Calculated properties

- reaction AlCl2* + CuCl* → AlCl3* + Cu* on Al/Cu-terminated θ-CuAl2(101): optB88-vdW//rev-vdW-DF2 (remark: this method puts whole depositions too far uphill) ΔEr (each adsorbed species calculated separately) -0.23 eV